Within r²SCAN, CdSnSSe [P2/m] is found to have a ρ_calc of 5.934 g/cm³, an avg. NN distance rNN of 2.837 Å, a lattice parameter a of 7.009 Å, a lattice parameter b of 4.094 Å, a length of lattice vector c of 7.086 Å and a lattice parameter β (conventional cell) of 109.7 degrees. Within LDA, BiScMg [P4/nmm] is found to have a heat of formation of -0.5 eV per atom. LaYO2Te [I4mm] (-0.8% biaxial strain in the (001) plane) was studied in r²SCANh, where its calculated energy gap equals 2.5 eV. Within HISS, C₃H₆N₈ [P1̄] (-1% biaxial strain in the (001) plane) is found to have a me* of 3.54 m0. Within r²SCAN, CoFeMn₂C₄ [I4̄] (on the lattice of Mn2FeCoN4) is found to have a net magnetization of 0.2 Bohr magnetons per atom. PdCo₅ [P3̄m1] was studied in r²SCAN, where its DOS near EF (about ±0.2 eV) equals 0.776 states/eV per atom, its spin polarization near EF equals -63.88 % and its largest single-site spin moment (m_max) equals 1.965 Bohr magnetons. LaPtPd2Ga2 [Cmmm] (-3.6% biaxial strain in the (010) plane) was studied in WC, where its DOS near EF (about ±0.2 eV) equals 0.579 states/eV per atom. Within GGA-PBEsol, IrFe₆W [P4/mmm] (remark: doubtful) is found to have a spin-orbit-induced magnetic anisotropy energy (positive for an easy axis) of -0.830 meV/atom and a magnetocrystalline anisotropy constant K (K > 0 for an easy axis) of -11.07 MJ/m³. MgCa₄SrO₆ [C2/m] was studied in HSE, where its lattice parameter a equals 5.846 Å, its lattice parameter b equals 10.20 Å, its length of lattice vector c equals 5.821 Å, its ρ_calc equals 3.720 g/cm³, its avg. NN distance rNN equals 2.310 Å and its lattice parameter β (conventional cell) equals 108.7 degrees. NiCoFe₂Cu [P4mm] was studied in GGA-PBEsol, where its ρ_calc equals 8.955 g/cm³, its avg. NN distance rNN equals 2.470 Å, its lattice parameter a equals 2.485 Å, its length of lattice vector c equals 17.60 Å and its average distance from the Cu site to its 12 nearest neighbors equals 2.509 Å. Within LDA, C₈H₁₈N₂Se₄ [C2/m] is found to have a hole conductivity effective mass (directional harmonic mean) of 2.311 m0. InTi₄As₃ [P6₃/mmc] was studied in HSE12, where its calculated energy gap equals 0.0 eV. AuCs₂As [Cmcm] was studied in MS2, where its me* equals 0.45 m0. Within r²SCAN, Ga₆N₂P₃Sb [Pm] is found to have a DOS near EF (about ±0.4 eV) of 0.080 states/eV per atom. Mo₂As₂P [Imm2] (Imm2 order with 10% unlike pairs) was studied in r²SCAN, where its DOS near EF (about ±0.4 eV) equals 0.260 states/eV per atom and its relative energy vs. the Imm2 ordering with 30% heteroatomic pairs equals 10.64 meV/atom. Within LAK, Ruddlesden–Popper Sr3V2O7 [I4/mmm] (at 4.5 GPa) is found to have a net magnetization of 0.2 Bohr magnetons per atom.